Simulation summary

4H-carborundum, Nᵢ–S_C pair, 4H polytype, charge 0, spin 1/2, on the hexagonal site of C, about C1 symmetry, nucleus: Si with 4 C at 1.88 to 1.89 Å and 1 Si at 2.63 Å, 2.63 Å from the atom with the most spin by DD-PBE0 on HSE06 geometries (remark: this charge is never the stable one; the isotropic part lacks core polarization) => ²⁹Si isotropic hyperfine coupling constant 4.62 MHz, axial component b of the ²⁹Si hyperfine tensor (A∥ = a + 2b) -2.38 MHz